DFT results

Formula; Case; Method; Remark; Cl-F bond length (min) [Å]; Largest bond length d(Cl–F) [Å]; Cl–O(surf) bond length [Å]; z coordinate relative to the highest non-hydrogen atom of the slab without adsorbate [Å]
clean m-HfO2(-111); Cl atom (bonded to 3 F, and to O of the surface) of intact adsorbed ClF3, coverage 0.76 per nm²; r²SCAN+rVV10; at best metastable, as a reacted form is lower; 1.73; 1.93; 1.91; 1.4